crystal & system & functional & remark & result \\
\hline
non-crystalline HfO2 with 6.7 surface OH groups per square nanometer & reaction Hf(NEtMe)4 → HfC12H32N4(H)* (in which the surface's O-H bond parts, with what it took from the surface in brackets; Hf(NEtMe)4 = tetrakis(ethylmethylamido)hafnium) at a full inhibitor layer of butanethiol (bound by BuSH + OH* → C4H9S* + H2O; 3.3 per nm²), cell footprint 1.19 nm², gas pressure set to 10 Pa & transition-state theory on rev-vdW-DF2//r2SCAN+rVV10 & not checked against measurements; from a constrained structure, not a true saddle; one patch of a glass that a learned potential made; the top may be a constrained point on the way into the layer; with estimated vibrations & activation energy for reaction out of the adsorbed state from the Arrhenius equation at 250 °C 0.72 eV; log10(k/s⁻¹) from the adsorbed state at 250 °C 2.4; log kb (base 10, backward reaction, s⁻¹) at 250 °C 2.0; log10 of forward reaction events per site per second at 250 °C, disregarding the reverse reaction -7.6 \\
pristine Ru(0001) & reaction [C6H4N3]H* + Hf(NMe2)4 → [C6H4N3]Hf(NMe2)3* + HNMe2 (Hf(NMe2)4 = tetrakis(dimethylamido)hafnium) at a full inhibitor layer of benzotriazole (bound by benzotriazole → C6H5N3*; 1.9 per nm²), cell footprint 1.57 nm², gas pressure set to 10 Pa & transition-state theory on r2SCAN+rVV10 & not checked against measurements; a higher saddle may lie on the way; with estimated vibrations & activation energy for reaction out of the adsorbed state from the Arrhenius equation at 250 °C 0.46 eV; log₁₀ of the Arrhenius prefactor for the surface reaction starting from the adsorbed state, in s⁻¹, at 250 °C 13.1; log10(k/s⁻¹) from the adsorbed state at 250 °C 8.7; log kb (base 10, backward reaction, s⁻¹) at 250 °C 6.7; decadic logarithm of the reaction probability per incident molecule at 250 °C -0.7 \\
pristine W(110) & reaction Ru(EtCp)2 → C14H17Ru* + H* (by C-H scission; Ru(EtCp)2 = bis(ethylcyclopentadienyl)ruthenium) at a full inhibitor layer of ethanol (bound by EtOH → C2H5O* + ½ H2; 6.7 per nm²), less one molecule per cell,, cell footprint 1.48 nm², gas pressure set to 10 Pa & transition-state theory on r2SCAN+rVV10 & not checked against measurements; the reference layer relaxed to a lower form; with estimated vibrations & activation energy for reaction out of the adsorbed state from the Arrhenius equation at 250 °C 1.17 eV; log₁₀ of the Arrhenius prefactor for the surface reaction starting from the adsorbed state, in s⁻¹, at 250 °C 12.6; log10(k/s⁻¹) from the adsorbed state at 250 °C 1.4; log kb (base 10, backward reaction, s⁻¹) at 250 °C 5.6; decadic logarithm of the reaction probability per incident molecule at 250 °C -12.1 \\
non-crystalline SiO2 with 4.1 surface OH groups per square nanometer & reaction O-H* + MoO2Cl2 → O-MoO2Cl* + HCl at a full inhibitor layer of acetylacetone (enol) (bound by Hacac → C5H7O2* + H*; 0.7 per nm²), cell footprint 1.45 nm², gas pressure set to 10 Pa & transition-state theory on rev-vdW-DF2//r2SCAN+rVV10 & not checked against measurements; one patch of a glass that a learned potential made; the slab has a lower form; with estimated vibrations & activation energy for reaction out of the adsorbed state from the Arrhenius equation at 400 °C 0.66 eV; log10(k/s⁻¹) from the adsorbed state at 400 °C 7.4; log kb (base 10, backward reaction, s⁻¹) at 400 °C 9.2; kB T² d ln k_des/dT for the gaseous product at 400 °C 0.34 eV; 400 °C desorption rate constant of the gaseous product, as log10(k/s⁻¹) 12.5; decadic logarithm of the reaction probability per incident molecule at 400 °C -4.0 \\
pristine Co(0001) & reaction Ru(EtCp)2 → C14H17Ru* + H* (by C-H scission; Ru(EtCp)2 = bis(ethylcyclopentadienyl)ruthenium) at a full inhibitor layer of butanal (bound by butanal → C4H7O* + ½ H2; 6.1 per nm²), cell footprint 1.47 nm², gas pressure set to 10 Pa & transition-state theory on optB88-vdW//r2SCAN+rVV10 & not checked against measurements; a structure isn't fully relaxed; from a constrained structure, not a true saddle; the inhibitors move aside, over an unknown barrier; with estimated vibrations & activation energy for reaction out of the adsorbed state from the Arrhenius equation at 250 °C 4.16 eV; log10(k/s⁻¹) from the adsorbed state at 250 °C -27.0; decadic logarithm of the reaction probability per incident molecule at 250 °C -39.8 \\
pristine Cu(111) & reaction HfCl4 → HfCl3* + Cl* at a full inhibitor layer of 1,2,4-triazole (bound by triazole → C2H2N3* + ½ H2; 5.4 per nm²), cell footprint 1.48 nm², gas pressure set to 10 Pa & transition-state theory on optB88-vdW//r2SCAN+rVV10 & not checked against measurements; from a constrained structure, not a true saddle; the inhibitors move aside, over an unknown barrier; with estimated vibrations & activation energy for reaction out of the adsorbed state from the Arrhenius equation at 250 °C 0.47 eV; log10(k/s⁻¹) from the adsorbed state at 250 °C 8.6; log kb (base 10, backward reaction, s⁻¹) at 250 °C 7.0; log10 of forward reaction events per site per second at 250 °C, disregarding the reverse reaction 4.1 \\
monoclinic ZrO2(-111), hydroxylated (4.5 bridging OH per nm²) & reaction O-H* + MoO2Cl2 → O-MoO2Cl* + HCl at a full inhibitor layer of bis(dimethylamino)dimethylsilane (bound by SiMe2(NMe2)2 + H* → SiC4H12N* + C2H7N; 2.3 per nm²), cell footprint 1.33 nm², gas pressure set to 10 Pa & transition-state theory on HSE06-D3(BJ)//r2SCAN+rVV10 & not checked against measurements; an unconfirmed saddle; the reference layer relaxed to a lower form; with estimated vibrations & activation energy for reaction out of the adsorbed state from the Arrhenius equation at 400 °C 1.69 eV; log10(k/s⁻¹) from the adsorbed state at 400 °C -1.7; decadic logarithm of the reaction probability per incident molecule at 400 °C -15.7 \\
amorphous Al2O3 with 7.2 OH per nm² & reaction O-[C3H9Si]* + Mo(NtBu)2(NMe2)2 → O-Mo(NtBu)2(NMe2)* + [C3H9Si]NMe2 (Mo(NtBu)2(NMe2)2 = bis(tert-butylimido)bis(dimethylamido)molybdenum) at a full inhibitor layer of (dimethylamino)trimethylsilane (bound by SiMe3(NMe2) + H* → SiC3H9* + C2H7N; 2.7 per nm²), 1.11 nm² cell, gas at 10 Pa & transition-state theory on rev-vdW-DF2//r2SCAN+rVV10 & not checked against measurements; crowded by its periodic images; one patch of a glass that a learned potential made; the slab has a lower form; with estimated vibrations & activation energy for reaction out of the adsorbed state from the Arrhenius equation at 250 °C 2.36 eV; log10(k/s⁻¹) from the adsorbed state at 250 °C -12.5 \\
non-crystalline InGaZnO4 with 6.9 surface OH groups per square nanometer & reaction aniline → NHPh* + H* (by N-H scission), cell footprint 1.16 nm², gas pressure set to 10 Pa & transition-state theory on optB88-vdW//r2SCAN+rVV10 & r2SCAN+rVV10 missed its lab check on sticking probabilities; one patch of a glass that a learned potential made; the slab has a lower form; with estimated vibrations & activation energy for reaction out of the adsorbed state from the Arrhenius equation at 250 °C 0.41 eV; log10(k/s⁻¹) from the adsorbed state at 250 °C 9.4; log kb (base 10, backward reaction, s⁻¹) at 250 °C 7.1; log10 of forward reaction events per site per second at 250 °C, disregarding the reverse reaction 4.3 \\
AlN(0001) with 75% of the surface Al atoms bearing NH2 and 25% bearing NH3 & reaction N-H* + Hf(OiPr)4 → N-Hf(OiPr)3* + iPrOH (Hf(OiPr)4 = tetraisopropoxohafnium), cell footprint 1.00 nm², gas pressure set to 10 Pa & transition-state theory on rev-vdW-DF2//r2SCAN+rVV10 & this method missed its lab check on sticking probabilities; a lower path may exist; crowded by its periodic images; the polar slab has an unscreened field & activation energy for reaction out of the adsorbed state from the Arrhenius equation at 250 °C 0.96 eV; log10(k/s⁻¹) from the adsorbed state at 250 °C 2.0; log kb (base 10, backward reaction, s⁻¹) at 250 °C 0.8; decadic logarithm of the reaction probability per incident molecule at 250 °C -8.8 \\
clean (100) surface of TiN & reaction Ru(dmbd)(CO)3 → Ru(dmbd)(CO)2* + CO* (Ru(dmbd)(CO)3 = tricarbonyl(2,3-dimethylbutadiene)ruthenium) at a full inhibitor layer of pyridine (bound by pyridine → C5H4N* + ½ H2; 4.5 per nm²), less one molecule per cell,, cell footprint 1.78 nm², gas pressure set to 10 Pa & transition-state theory on rev-vdW-DF2//r2SCAN+rVV10 & not checked against measurements; its electronic state is in doubt; with estimated vibrations & activation energy for reaction out of the adsorbed state from the Arrhenius equation at 250 °C 1.53 eV; log10(k/s⁻¹) from the adsorbed state at 250 °C -3.0; log10 of forward reaction events per site per second at 250 °C, disregarding the reverse reaction -14.5 \\
amorphous Si3N4 with 4.3 NH2 and 4.3 NH per 100 Å² of surface & reaction Ru(tmm)(CO)3 → Ru(tmm)(CO)2* + CO (Ru(tmm)(CO)3 = tricarbonyl(trimethylenemethane)ruthenium) at a full inhibitor layer of HCOOH (bound by HCOOH + NH2* → CHO2* + NH3; 4.3 per nm²), cell footprint 1.16 nm², gas pressure set to 10 Pa & transition-state theory on rev-vdW-DF2//r2SCAN+rVV10 & not checked against measurements; an unconfirmed saddle; its edge-sharing tetrahedra may be unusually reactive; one patch of a glass that a learned potential made; the slab has a lower form; with estimated vibrations & activation energy for reaction out of the adsorbed state from the Arrhenius equation at 250 °C 1.72 eV; log10(k/s⁻¹) from the adsorbed state at 250 °C -3.2; log kb (base 10, backward reaction, s⁻¹) at 250 °C 7.5; decadic logarithm of the reaction probability per incident molecule at 250 °C -16.6 \\
non-crystalline TiO2 with 4.1 surface OH groups per square nanometer & reaction [C4H9S]* + Ru(tmm)(CO)3 → [C4H9S]Ru(tmm)(CO)2* + CO (Ru(tmm)(CO)3 = tricarbonyl(trimethylenemethane)ruthenium) at a full inhibitor layer of butanethiol (bound by BuSH + OH* → C4H9S* + H2O; 2.7 per nm²), less one molecule per cell,, cell footprint 1.46 nm², gas pressure set to 10 Pa & transition-state theory on optB88-vdW//r2SCAN+rVV10 & not checked against measurements; from a constrained structure, not a true saddle; one patch of a glass that a learned potential made; with estimated vibrations & activation energy for reaction out of the adsorbed state from the Arrhenius equation at 250 °C 0.90 eV; log10(k/s⁻¹) from the adsorbed state at 250 °C 4.5; log kb (base 10, backward reaction, s⁻¹) at 250 °C 10.2; decadic logarithm of the reaction probability per incident molecule at 250 °C -6.7 \\
OH-terminated a-WO3 (4.1 OH/nm²) as a model for tungsten native oxide & reaction O-H* + Ru(dmbd)(CO)3 → O-Ru(CO)3(dmbd·H)* (Ru(dmbd)(CO)3 = tricarbonyl(2,3-dimethylbutadiene)ruthenium), cell footprint 1.46 nm², gas pressure set to 10 Pa & transition-state theory on r2SCAN+rVV10 & this method missed its lab check on sticking probabilities; a lower path may exist; one patch of a glass that a learned potential made & activation energy for reaction out of the adsorbed state from the Arrhenius equation at 250 °C 0.64 eV; log₁₀ of the Arrhenius prefactor for the surface reaction starting from the adsorbed state, in s⁻¹, at 250 °C 12.8; log10(k/s⁻¹) from the adsorbed state at 250 °C 6.6; log kb (base 10, backward reaction, s⁻¹) at 250 °C 6.4; log10 of forward reaction events per site per second at 250 °C, disregarding the reverse reaction -0.5 \\
bare Pt(111) & reaction Ru(tmm)(CO)3 → C7H5O3Ru* + H* (by C-H scission; Ru(tmm)(CO)3 = tricarbonyl(trimethylenemethane)ruthenium) at a full inhibitor layer of ethanol (bound by EtOH → C2H5O* + ½ H2; 4.2 per nm²), less one molecule per cell,, 1.67 nm² cell, gas at 10 Pa & transition-state theory on optB88-vdW//r2SCAN+rVV10 & not checked against measurements; with estimated vibrations & activation energy for reaction out of the adsorbed state from the Arrhenius equation at 250 °C 1.29 eV; log10(k/s⁻¹) from the adsorbed state at 250 °C -0.7; log kb (base 10, backward reaction, s⁻¹) at 250 °C 7.7; decadic logarithm of the reaction probability per incident molecule at 250 °C -11.7 \\
bare TiSi2 (C54) (001) & reaction [C4H7O]* + Ru(tmm)(CO)3 → [C4H7O]Ru(tmm)(CO)2* + CO (Ru(tmm)(CO)3 = tricarbonyl(trimethylenemethane)ruthenium) at a full inhibitor layer of butanal (bound by butanal → C4H7O* + H*; 3.8 per nm²), less one molecule per cell,, cell footprint 1.57 nm², gas pressure set to 10 Pa & transition-state theory on r2SCAN+rVV10 & not checked against measurements; a spectator ligand has slipped on or left its metal; the slab has a lower form; with estimated vibrations & activation energy for reaction out of the adsorbed state from the Arrhenius equation at 250 °C 1.68 eV; log₁₀ of the Arrhenius prefactor for the surface reaction starting from the adsorbed state, in s⁻¹, at 250 °C 11.4; log10(k/s⁻¹) from the adsorbed state at 250 °C -4.8; log kb (base 10, backward reaction, s⁻¹) at 250 °C 12.1; kB T² d ln k_des/dT for the gaseous product at 250 °C 0.41 eV; log10(ν_des / s⁻¹) of the gaseous product at 250 °C 15.6 \\
pristine Mo(110) & reaction [C8H17S]* + Mo(CO)6 → [C8H17S]Mo(CO)5* + CO at a full inhibitor layer of 1-octanethiol (bound by OctSH → C8H17S* + ½ H2; 5.9 per nm²), cell footprint 1.54 nm², gas pressure set to 10 Pa & transition-state theory on optB88-vdW//r2SCAN+rVV10 & not checked against measurements; a higher saddle may lie on the way; from a constrained structure, not a true saddle; the top may be a constrained point on the way into the layer; with estimated vibrations & activation energy for reaction out of the adsorbed state from the Arrhenius equation at 250 °C 3.84 eV; log10(k/s⁻¹) from the adsorbed state at 250 °C -28.0; decadic logarithm of the reaction probability per incident molecule at 250 °C -40.8 \\
wurtzite-type CoO(0001) surface with a bridging OH coverage of 5.7 nm⁻² (model of the native oxide of Co) & reaction C6H6N* + H2 → aniline + H* at a full inhibitor layer of aniline (bound by aniline + OH* → C6H6N* + H2O; 3.6 per nm²), cell footprint 1.40 nm², gas pressure set to 10 Pa & transition-state theory on optB88-vdW//r2SCAN+rVV10 & r2SCAN+rVV10 missed its lab check on layers' densities and losses; includes a rearrangement of the surface; the reference surface relaxed to a lower form; the surface rearranged as it relaxed; this method nearly closes the oxide's gap & activation energy for reaction out of the adsorbed state from the Arrhenius equation at 250 °C 0.58 eV; log10(k/s⁻¹) from the adsorbed state at 250 °C 5.5 \\